Computed values

We ran r2SCAN on CsMgInAs2 (010) (space group C2/m, #12) (4.4 Å slab) and found that its VBM depth below vacuum is 4.13 eV. When a neutral oxygen vacancy (site 3 of 5) in Fe9O10 (space group P-1, #2) (in the iron-rich limit, using a cell of 38 atoms) is calculated with PBEsol (remark: not the ground state), the formation energy E_f is 0.65 eV. When a slab cut parallel to the (110) plane of Sc2ZrZn (thickness ≈ 9 Å, indices referred to the ordered cell, Al substituted for the outermost Sc) is calculated with r2SCAN, the electron work function is 3.72 eV. When Sr2Pd2Ga (space group Fdd2) is calculated with PBEsol, the mean density of states in a window of roughly ±0.2 eV centred on EF is 0.527 states/eV per atom, the G_VRH is 24.91 GPa, the VRH Young's modulus is 65.05 GPa, the Poisson's ratio (Voigt–Reuss–Hill average) is 0.305, the longitudinal wave velocity of the polycrystalline aggregate is 3.710 km/s and the polycrystalline transverse sound velocity is 1.964 km/s.